DFT results

PBE+D3(BJ) predicts that CuI (copper iodide) [P4/nmm] (uniaxially strained by +2% along [110]) has a mean transverse normal strain of -0.892 %.
TPSS predicts that Mn2SbCl [P4mm] has a net magnetization of 0.00 μB/atom.
PET-OMat-S (machine-learned potential) gives TiHfSi4 [F222] a G_H of 91.15 GPa and a Young's modulus (Voigt–Reuss–Hill average) of 222.9 GPa.
DFT-r2SCAN gives Mn2PBr [P3m1] (on the lattice of Mn2PI) a largest local magnetic moment (spin contribution) of 4.113 μ_B.
Stillinger-Weber (force field) predicts that a freestanding sheet of MoWS4 (strained +2% along both in-plane axes) has an E(ε) − E(0) of 9.688 meV/atom and a mean in-plane stress (σ_xx + σ_yy)/2 (negative in compression) of 2.619 N/m.
DFT-PBE gives ZnSiO3 [Ibam] (started as C2/c) a G_H of 30.01 GPa, a Young's modulus (Voigt–Reuss–Hill average) of 82.82 GPa, an E − E(Ibam) of 0.030 meV/atom, a Poisson's ratio from the Hill-averaged bulk and shear moduli of 0.380 and a v_L (polycrystal) of 6.885 km/s.
DFT-r2SCAN predicts that TiTaNbN3 [Imm2] (-0.5% uniaxial strain along [010]) has an electronic density of states near the Fermi level (within about 0.2 eV) of 0.375 states/eV per atom, an E(ε) − E(0) of 0.498 meV/atom and a stress along the uniaxial loading direction (positive for tension) of -3.088 GPa.
PET-MAD-S 1.6 (machine-learned potential) gives Mo2NbTa [P2/m] (remark: without LO-TO splitting) a top zone-centre optical mode of 202 cm^-1.